crystal & space group & system & measured & theory & remark & result \\
\hline
Mg3Zr & Cmmm & - & - & r2SCAN+rVV10 & - & density of states within about 0.2 eV of the Fermi level 0.685 states/eV per atom; mean Fermi velocity 4.486 10⁵ m/s \\
YPd$_6$Sb & P4/mmm, #123 & - & - & HISS & - & density of states within about 0.2 eV of the Fermi level 0.397 states/eV per atom \\
IrSnSe$_4$ & C2/m, #12 & -1.6% equibiaxial strain in (100) & - & vdW-DF3-opt2 & - & density of states within about 0.2 eV of the Fermi level 0.676 states/eV per atom \\
MnFe2Pd3 & P4/mmm & - & - & PBEsol & not the ground state & density of states within about 0.2 eV of the Fermi level 0.680 states/eV per atom; spin polarisation near the Fermi level -56.92 %; shear modulus (Hill average) 80.08 GPa; Young's modulus (Hill average) 209.3 GPa; elastic constant C11 310.8 GPa; elastic constant C12 71.85 GPa \\
TiMo5 & Cmmm & on the lattice of VMo5 & - & HSE03 & - & density of states within about 0.2 eV of the Fermi level 0.382 states/eV per atom \\
SrMg2Zn2Ga2 & R-3m & - & - & optB88-vdW & - & density of states within about 0.2 eV of the Fermi level 0.273 states/eV per atom \\
ZrPt$_2$SSe$_5$ & P3m1, #156 & +0.75% axial strain in the [0001] direction & - & GFN1-xTB (tight binding) & doubtful: it relaxed to a cell whose proportions differ from the given one's by over 8% & density of states within about 0.2 eV of the Fermi level 0.730 states/eV per atom; energy relative to the unstrained cell 0.129 meV/atom; uniaxial stress, positive in tension 0.426 GPa \\
ScAgZnAl & F$\bar{4}$3m, #216 & +3% equibiaxial strain in (001) & - & r2SCAN+rVV10 & doubtful: the average over energy may be far from the value at the Fermi level itself, and can even change the other way & density of states within about 0.2 eV of the Fermi level 0.305 states/eV per atom \\
In$_2$Sn & C2/m, #12 & - & - & r2SCAN & doubtful & density of states within about 0.2 eV of the Fermi level 0.443 states/eV per atom \\
InHfSb & P4/nmm, #129 & - & - & PBEsol & - & density of states within about 0.2 eV of the Fermi level 0.356 states/eV per atom \\
Zr$_4$O & Pm$\bar{3}$m, #221 & - & - & rev-vdW-DF2 & - & density of states within about 0.2 eV of the Fermi level 0.749 states/eV per atom \\
CoAu2CuSn2 & Immm & +0.75% uniaxial strain along [100] & - & TASK & not the ground state; doubtful: the run may have ended in a false, metastable or unconverged electronic or spin state & density of states within about 0.2 eV of the Fermi level 0.536 states/eV per atom; spin polarisation near the Fermi level -49.23 %; largest spin moment on one atom 1.666 μB \\
Ti3Mn2Fe & P4/mmm & - & - & PBEsol & - & density of states within about 0.2 eV of the Fermi level 0.842 states/eV per atom; spin polarisation near the Fermi level -30.39 %; largest spin moment on one atom 0.721 μB \\
ScCuIn & F$\bar{4}$3m, #216 & - & - & PBEsol & - & density of states within about 0.2 eV of the Fermi level 1.164 states/eV per atom; mean Fermi velocity 2.729 10⁵ m/s; Drude plasma energy (mean over directions) 3.803 eV; resistivity times mean free path, ρλ (mean over directions) 12.07 10⁻¹⁶ Ω m² \\
V2AgGa & P4/mmm & - & - & PBEsol+SOC & - & density of states within about 0.2 eV of the Fermi level 0.978 states/eV per atom; mean Fermi velocity 3.005 10⁵ m/s \\
HfPdAgZn & F$\bar{4}$3m, #216 & - & - & r2SCAN+rVV10 & - & density of states within about 0.2 eV of the Fermi level 0.571 states/eV per atom; mean Fermi velocity 5.001 10⁵ m/s \\
Mg$_2$La$_2$Li$_2$Si$_3$Ge & C2, #5 & - & - & PBEsol & - & density of states within about 0.2 eV of the Fermi level 0.497 states/eV per atom; shear modulus (Hill average) 39.12 GPa; Young's modulus (Hill average) 97.11 GPa; Poisson's ratio (Hill average) 0.241; longitudinal speed of sound in a polycrystal 5.312 km/s; transverse speed of sound in a polycrystal 3.103 km/s \\
Rh$_2$CuSi & Fm$\bar{3}$m, #225 & - & - & TM & - & density of states within about 0.2 eV of the Fermi level 0.386 states/eV per atom; mean Fermi velocity 5.237 10⁵ m/s \\
BaAgSn & P-6m2 & - & - & r2SCAN & doubtful & density of states within about 0.2 eV of the Fermi level 0.470 states/eV per atom \\
Hf$_2$Ge & I4/mcm, #140 & - & - & rev-vdW-DF2 & - & density of states within about 0.2 eV of the Fermi level 0.406 states/eV per atom \\
TiVAl6 & P4/mmm & - & - & r2SCAN & - & density of states within about 0.2 eV of the Fermi level 0.326 states/eV per atom \\
VFeCoGa & F$\bar{4}$3m, #216 & +0.8% equibiaxial strain in (001) & - & PBEsol+SOC & - & density of states within about 0.2 eV of the Fermi level 0.811 states/eV per atom; largest spin moment on one atom 0.552 μB; largest orbital moment on one atom, in size 0.010 μB \\
Cu$_2$HgPbSe$_2$Te$_2$ & Fmm2, #42 & - & - & v2-sregTM & - & density of states within about 0.2 eV of the Fermi level 0.294 states/eV per atom \\
iron telluride & P6$_3$/mmc, #194 & at the lattice parameters of PdTe & unstrained FeTe (P4/nmm): ordered moment = 2 μB (for Fe, approximate, slightly off-stoichiometric) & HISS & - & density of states within about 0.2 eV of the Fermi level 0.240 states/eV per atom; spin polarisation near the Fermi level 86.09 %; largest spin moment on one atom 2.528 μB \\
AlNi2Cu3 & P6/mmm & - & - & HSE06 & doubtful: the k-mesh, or the interpolation on it, may be too coarse & density of states within about 0.2 eV of the Fermi level 0.338 states/eV per atom \\
VGe$_2$W$_3$ & P4/mmm, #123 & - & - & rev-vdW-DF2 & - & density of states within about 0.2 eV of the Fermi level 0.614 states/eV per atom \\
MgYAuGa & F$\bar{4}$3m, #216 & - & - & HSE06 & - & density of states within about 0.2 eV of the Fermi level 0.258 states/eV per atom; mean Fermi velocity 10.59 10⁵ m/s \\
Pb$_4$GeSn$_3$ & P$\bar{4}$3m, #215 & - & - & AM05 & - & density of states within about 0.2 eV of the Fermi level 0.181 states/eV per atom \\
PdCu$_2$Ag & P4/mmm, #123 & at the lattice parameters of PdCu$_2$In & - & r2SCAN & doubtful & density of states within about 0.2 eV of the Fermi level 0.282 states/eV per atom \\
Hf$_2$WGa$_3$ & R$\bar{3}$m, #166 & at the lattice parameters of Hf$_2$WAl$_3$ & - & r2SCAN & - & density of states within about 0.2 eV of the Fermi level 0.469 states/eV per atom \\
HfVS2Se2 & C2/m & - & - & rVV10 & - & density of states within about 0.2 eV of the Fermi level 0.469 states/eV per atom; spin polarisation near the Fermi level 83.35 %; shear modulus (Hill average) 23.75 GPa; Young's modulus (Hill average) 59.45 GPa; largest spin moment on one atom 1.143 μB; Poisson's ratio (Hill average) 0.251 \\
Ti5Ni3 & P4/mmm & - & - & PBEsol & - & density of states within about 0.2 eV of the Fermi level 1.090 states/eV per atom; shear modulus (Hill average) 48.29 GPa; Young's modulus (Hill average) 131.2 GPa; elastic constant C11 219.0 GPa; elastic constant C12 104.7 GPa; elastic constant C13 142.9 GPa \\